First-principles data

| formula | symmetry | case | theory | remark | result |
|---|---|---|---|---|---|
| Bi15S48Sc16Ta | No. 146 | - | HSEsol | - | D_calc 5.03 g/cm^3; decomposition energy ΔE_d (compound minus competing phases) 71 meV per atom |
| RuTa4 (231) | No. 87 | - | r2SCAN+rVV10 | - | vacuum work function 4.3 eV |
| CoNb2 | No. 140 | - | r2SCAN | - | volume per atom 15 Å³ per atom |
| Ag16S16Sn7Te8W (111) | No. 42 | - | r2SCAN+rVV10 | may be polar | surface energy γ 0.5 J/m² |
| Au2GaIn | No. 11 | - | r2SCAN+rVV10 | - | volume per atom 19 Å³ per atom |
| Mn2Ni4Zr3 | No. 2 | - | r2SCAN | - | computed bandgap 0.0 eV |
| Ca4Mn3O12Sb | No. 2 | - | r2SCAN+U | - | highest magnetic moment on any atom 3.09 Bohr magnetons; volume magnetization μ_0M 0.53 T; Fermi-level spin polarization magnitude 100 %; magnetic energy difference ΔE = E_other − E_FM (lowest-energy other order) 23 meV per magnetic atom |
| Bi3SbTe6 | P21/m | interstitial H | the study of a defect (r2SCAN+rVV10, against HSE06's band edges) | - | defect formation enthalpy at mid-gap E_F under the growth conditions most favourable to the defect 1.19 eV |
| Ce3LiSe4 | No. 221 | - | r2SCAN+rVV10 | - | formation energy per atom -2.0 eV/atom |
| Au2PbSb | No. 187 | - | r2SCAN | - | volume per atom 25 Å³ per atom |
| Al4InSb5 | No. 82 | - | r2SCAN | - | bulk modulus 53 GPa |
| GaGeMn (001) | No. 129 | - | RPBE | on (001), next to Ga and Ge | dissociative adsorption barrier of gas-phase N2 (RPBE) 4.03 eV; transition-state energy E_TS for dissociative adsorption of N2 with the RPBE functional 4.03 eV |
| MoO12Sc6 | No. 148 | - | r2SCAN | - | dominant Raman peak position (shifts > 50 cm⁻¹) 804 1/cm; Raman scattering efficiency of the strongest peak above 50 cm⁻¹ 723.5 10⁻⁹ per cm and steradian; combined scattering efficiency of all Raman peaks above 50 cm⁻¹ (longitudinal optical phonons omitted) 1865.8 10⁻⁹ per cm and steradian; fraction of the total integrated Raman intensity in the strongest peak 39 %; maximum phonon frequency ω_max at the Gamma point (no NAC) 804 1/cm |
| Ba2O5Sc2 | No. 55 | - | r2SCAN+rVV10 | - | G-modulus 55 GPa; elastic modulus 141 GPa |
| Ca3Se4Sn | No. 47 | - | r2SCAN+rVV10 | - | formation energy per atom -1.8 eV/atom |
| IrSSb | No. 29 | point defect V_S | r2SCAN, against HSE06's band edges | - | E_C − E_D 1.24 eV; deepest defect level measured from the nearest band edge 0.58 eV |